crystal	method	remark	result
non-crystalline nickel-iron-copper (60 at.% Ni, 34 at.% Fe and 6 at.% Cu)	r2SCAN meta-GGA	a learned potential made the glass; some cells are partly ordered	mass density (ρ) 8.52 g/cm³
Zr₂₈.₂Sc₆.₂O₆₅.₆ glass	r2SCAN+rVV10	a learned potential made the glass	cv (harmonic, 500 K) 0.573 kJ/(kg K); cv (harmonic, 600 K) 0.591 kJ/(kg K)
amorphous Sb36Ge34Te30	r2SCAN+rVV10	a learned potential made the glass; its conductivities tend to be high	Cahill-Watson-Pohl minimum thermal conductivity at room temperature 0.33 W m⁻¹ K⁻¹; high-temperature k_min from the Cahill model 0.33 W m⁻¹ K⁻¹; longitudinal sound velocity 2.75 km s⁻¹; shear wave speed 1.54 km s⁻¹
amorphous La37Si34Al19Ta10 oxide	a learned potential	-	mass density (ρ) 4.697 g/cm³; atomic density (N) 69.679 atoms/nm³; cation coordination number (average) 5.475
germanium-tellurium-selenium glass (35 at.% Ge, 46 at.% Te and 19 at.% Se)	r2SCAN+rVV10	a learned potential made the glass	cv (harmonic, 500 K) 0.248 kJ/(kg K); cv (harmonic, 600 K) 0.249 kJ/(kg K)
Y₁₅.₅Zn₁₄.₇Si₁₀.₆O₅₉.₂ glass	r2SCAN with HSE06's shift	a learned potential made the glass	calculated Tauc band gap 4.402 eV; refractive index (633 nm) 1.836
silver-tellurium glass (11 at.% Ag and 89 at.% Te)	r2SCAN+rVV10	a learned potential made the glass	mass density (ρ) 6.218 g/cm³; Young's modulus 25.107 GPa; average coordination number 3.007; bond length (mean) 2.891 angstrom; ΔEf 0.097 eV per atom
Al₂₅.₂P₅.₂Si₄.₁B₂.₆O₆₂.₉ glass	r2SCAN+rVV10	a learned potential made the glass	electronic dielectric constant εel 2.54; static dielectric constant κ 6.48
Hf₁₈.₅Al₁₂.₃La₅.₄O₆₃.₇ glass	r2SCAN+rVV10	a learned potential made the glass	electronic dielectric constant εel 3.88; static dielectric constant κ 17.1
non-crystalline copper-zirconium-aluminum (46 at.% Cu, 46 at.% Zr and 8 at.% Al)	r2SCAN meta-GGA	a learned potential made the glass; this method failed its lab check	total thermal conductivity k (600 K) 9.30 W m⁻¹ K⁻¹
amorphous SiTaHfOx (Si:Ta:Hf = 51:31:18)	r2SCAN+rVV10	a learned potential made the glass	cv (harmonic, 500 K) 0.477 kJ/(kg K); cv (harmonic, 600 K) 0.501 kJ/(kg K)
Pb₆.₈O₆₃.₃Bi₃.₅Al₃.₃Si₂₃.₂ glass	r2SCAN+rVV10	a learned potential made the glass	Cahill-Watson-Pohl minimum thermal conductivity at room temperature 0.72 W m⁻¹ K⁻¹; high-temperature k_min from the Cahill model 0.77 W m⁻¹ K⁻¹; longitudinal sound velocity 3.89 km s⁻¹; shear wave speed 2.24 km s⁻¹